Q: What does PBEsol ΔSCF on r²SCAN+rVV10 geometries give for an F atom (in BF2; bonded to B) of reacted BF3 (split into BF2 (on Hf and O) and F (on Hf)) on clean (001)-oriented monoclinic HfO2 surface (coverage 0.95 per nm²) (remark: not checked against measurements; the surface is metastable, as it has a lower form; other products may be lower)?
A: The F 1s XPS chemical shift referenced to the F atom bonded to B in the free BF3 molecule is -3.50 eV.